Calculated properties

HSE06 (relaxed in HSE06) predicts that interstitial H in a-InGaZnO4 at a reduced density of 4.75 g/cm³ (mean over sites) (remark: a learned potential made the glass; not checked against measurements; in r2SCAN it would probably ionise first at some sites; a larger cell would probably lower r2SCAN's barrier at some sites) has a lowest single-hop barrier (charge -1, from H on metal to a hydroxyl) of 1.22 eV.

ωB97M-V/SMD//B3LYP-D4 with no outer waters gives the monocation [Pd(NO3)(H2O)3]⁺ in water solution (square planar, singlet, ligand bound by 1 O; ligand, in any protonation state: nitrate) a HOMO energy of -10.653 eV, a LUMO energy (may be a diffuse state) of -0.991 eV, a continuum solvation energy of -382.5 kJ/mol and a dipole moment (about the center of mass) of 17.06 D.

r2SCAN molecular dynamics predicts that one impact of a neutral 25 eV F atom on bare (110) face of Mo (incident along the normal, aimed at a point 0.1 Å from the highest Mo atom, on a line that passes 0.10 Å from Mo at the top and 1.47 Å from Mo 2.1 Å below the top, slab at 0 K) (remark: not checked against measurements; one trajectory, not a mean) has a kinetic energy of the reflected F of 11.69 eV, a share of its energy that the reflected F keeps of 46.8 %, an exit angle of the reflected F (from the normal) of 14 degrees and a scattering angle of the reflected F (from its incident direction) of 166 degrees.

r2SCAN-D4//ωB97X-D3(BJ) predicts that the reaction SiF2I(g) + e⁻ → SiF2(g) + I⁻(g) (remark: not checked against measurements) has a thermochemical threshold energy at 0 K of -1.48 eV.

DFT (LDA) predicts that wurtzite Ga0.75Sc0.25N doped with 12.5% In on the cation sites (stress-free, one quasi-random Ga30Sc12In6N48 cell, uniform polarization reversal through the layered hexagonal structure) (remark: the same calculation in r2SCAN+rVV10 missed its lab check; real films switch at far lower fields) has an intrinsic coercive field from the path's steepest slope (forward) of 21.7 MV/cm and an intrinsic coercive field from the path's steepest slope (backward) of 21.9 MV/cm.

B3LYP-D4/C-PCM gives the aqueous cleavage of the Si-O bond of Si(OH)2(O⁻)-OSiH3 (a cluster model of SiO2 in an alkali) by water (3 further explicit waters, in pure water, associative path) (remark: this method missed its lab check) a Gibbs energy rise at 25 °C (between the two points that set ωB97M-V's barrier) of 69.1 kJ/mol.

r2SCAN on HSE06 geometries predicts that Mg_{Si} in α-quartz silicon(IV) oxide (charge -1, spin 1/2, about C1 symmetry, nucleus: Si with 4 O at 1.56 to 1.64 Å, 3.65 Å from the atom with the most spin) (remark: HSE06, which gave the structure, may spread the hole too far; the isotropic part lacks core polarization) has an isotropic ²⁹Si hyperfine coupling a of 2.96 MHz and an axial ²⁹Si hyperfine coupling b (A∥ = a + 2b) of -0.25 MHz.

DD-RSH-CAM gives Cr_{Ga} in wurtzite gallium mononitride (remark: this method missed its lab check) a highest stable charge of 1 e and a lowest stable charge of -1 e.

r2SCAN+rVV10 predicts that silicon-doped tetragonal-phase Hf0.5Zr0.5O2 (P42/nmc), doping level 6.25% of cation sites (clamped to the polar phase's (111) plane at 0% biaxial strain, in its own lowest orientation, one quasi-random Hf15Zr15Si2O64 cell) (remark: not checked against measurements; the tetragonal cell is distorted, and is tetragonal only on average) has a mean optical permittivity of 4.78.

LC-ωPBE-D3(BJ)/SMD//B3LYP-D4 gives H3PO4 attack on cluster-modeled low-k organosilicate (Si(CH3)2(OH)-OSi(OH)3) in water with Si-O bond rupture (3 further explicit waters, etchant at 1 mol/L, direct path with no adduct) (remark: this method missed its lab check) a Gibbs energy barrier at 25 °C (largest rise from the reactants or any minimum reached first) of 93.8 kJ/mol and a log10 of the Eyring rate per bond in s⁻¹ (25 °C, 1 mol/L of etchant) of -3.6.

DFT (r2SCAN) gives an In atom (bonded to 5 O at 2.07 to 2.20 Å) in amorphous In-Ga-Zn oxide (In:Ga:Zn = 4:2:3) (defect-free, quenched sample 2) (remark: such values missed their lab check, which had only other elements; a learned potential made the glass) a quadrupole coupling C_Q of ¹¹⁵In of -172 MHz and a field-gradient asymmetry η of 0.66.

r2SCAN+rVV10+SOC predicts that free-standing monolayer GaSe (remark: such values missed their lab check) has a valence band maximum relative to the vacuum level of -6.06 eV.